DFT results

Calculations on zincblende ZnS in No. 216 with HSE06+D3(BJ) yield a calculated minimum vertical band gap of 3.483 eV. As measured, it has a band gap of 3.7 eV (zincblende, 300 K). Calculations on the (0001) surface of Lu2O3 in P-3m1 (16.9 Å film) with HSE06@PBE yield a calculated minimum vertical band gap of 5.875 eV. Measurements on bulk Lu2O3 (cubic, Ia-3) find a band gap of 5.8 eV.